Q: What does DFT (r2SCAN) give for a Ga dangling bond with three N back-bonds plus an added Br atom near the interface between SiO2 and the polar faces of GaN (interface 1 (SiO2 on Ga-polar GaN(0001)), 0.7 Å into the GaN) (remark: one site in one model; a lower structure may be missing; the passivant also bonds to other atoms; the passivant doesn't stay bonded at the defect; the defect moves or rebonds away from this site; the same calculation in HSE06 missed its lab check)?
A: The E(+2/0) − E_V, with E_V of GaN is 0.01 eV.

Task: estimate the HISS result for an N vacancy with added O near the interface of Si3N4 on the polar faces of GaN (1.5 Å into the amorphous Si3N4 from interface 1, the Ga face, (0001), of GaN against Si3N4) (remark: one site in one model; a metastable level in HSE06; the same calculation in HSE06 missed its lab check).
Answer: E(0/-1) − E_V, with E_V of GaN 2.64 eV